Within DFT-PBEsol, InAl3P2Sb2 (space group R3m) is found to have a calculated direct gap E_g,dir of 0.409 eV.